| Formula | Symmetry | System | Method | Remark | E_vac − E_VBM [eV] | experiment |
|---|---|---|---|---|---|---|
| zinc blende InN | - | (110) facet, 8.9 Å thin film | DFT-LDA | - | 5.57 | - |
| In2Ga2AlP5 | Cm | (010) facet, 4.0 Å thin film | DFT (PBEsol) | - | 5.60 | - |
| AgGaNBr | R3m | (11-20) facet, 6.6 Å thin film | r2SCAN meta-GGA | - | 5.89 | - |
| CsCl-type CsAu | Pm-3m | (110) surface, 15.5 Å film | DFT (PBE) | - | 3.79 | CsAu (Pm-3m): ionisation energy = 4 eV (photoemission threshold) |
| GaAlB2N4 | P3m1 | (11-20) surface, 5.7 Å film | DFT (PBEsol) | - | 5.14 | - |
| TiO2(B) | C2/m | (100) surface, 17.3 Å film | revPBE | - | 7.32 | TiO2 (anatase, I41/amd): ionisation energy = 7.3 eV (valence band maximum relative to vacuum) |
| PtNiO4 | C2/m | 2D slab, 1L | DFT-LDA | - | 7.66 | - |
| c-BN | - | (110) facet, 7.6 Å thin film | r²SCAN+rVV10 | - | 6.84 | - |
| BiSb3Se6 | - | 2D slab | DFT (PBE) | - | 5.46 | - |
| PtSe2 | - | 2D slab | HSE03 | - | 6.06 | - |
| corundum-type In2S3 | - | (10-11) facet, 5.5 Å thin film | PBE+D3 | - | 5.98 | - |
| In2CS | R3m | (11-20) facet, 7.6 Å thin film | DFT (PBEsol) | - | 4.97 | - |
| CdZn4Se5 | R3m | (11-20) surface, 8.1 Å film | DFT-LDA | - | 5.76 | - |
| HgZnS2 | R3m | (11-20) facet, 6.0 Å thin film | DFT (PBE) | - | 5.90 | - |
| ZrSSe | P63mc | sheet, 1 layer | PBE+D3(BJ) | doubtful | 6.48 | - |
| MoSi3C4 | P3m1 | (11-20) facet, 6.2 Å thin film | DFT (PBE) | - | 4.92 | - |